Calculated properties

SrRuNiO$_6$(11$\bar{2}$0) surface (P312, #149), 5.0 Å slab by hybrid DFT (HSE06) → largest spin moment on one atom 2.063 μB
Mg$_2$InCr$_3$S$_8$ (R$\bar{3}$m, #166) by DFT (r2SCAN) (remark: not the ground state) → largest spin moment on one atom 2.921 μB